DFT-HSE06 predicts that a Ni-for-Si substitution in 3C-SiC (3C polytype, charge +1, spin 1/2, about C3v symmetry, nucleus: Ni with 4 C at 1.92 to 1.93 Å, part of the defect and with the most spin) (remark: transition-metal guests' couplings missed their lab check; the orbital term is left out, and may be large) has a dipolar hyperfine parameter T for ⁶¹Ni (A_∥ = A_iso + 2T) of -42.3 MHz.
PBEsol on HSE06 geometries gives Ni on Hf's site in HfSiO4 (I41/amd) (charge 0, spin 1, about C1 symmetry, nucleus: Ni with 6 O at 2.02 to 2.21 Å, part of the defect and with the most spin) (remark: transition-metal guests' couplings missed their lab check; the orbital term is left out, and may be large) a dipolar hyperfine parameter T for ⁶¹Ni (A_∥ = A_iso + 2T) of 3.22 MHz.